compound & symmetry & theory & per-atom electron population of the occupied Sb(5p) states & normalized first moment of the occupied Sb 5p projected density of states about E$_F$ [eV] & per-atom electron population of the occupied N(2p) states & normalized first moment of the occupied N 2p projected density of states about E$_F$ [eV] \\
\hline
La3Sb3N & C2/m & r²SCAN+rVV10 & 3.5 & -2.32 & 3.8 & -2.91 \\